Calculated properties

crystal	space group	method	ΔE_f [eV per atom]
Ti₂Te	Cmcm, no. 63	r²SCAN	-0.45
TlSrNbS₄	P2₁/m, no. 11	r2SCAN+rVV10	-1.34
Rb2ZnSbH	P21/m	r2SCAN+rVV10	-0.43
Sc₇Ga₂Te₂	Imm2, no. 44	r²SCAN	-0.80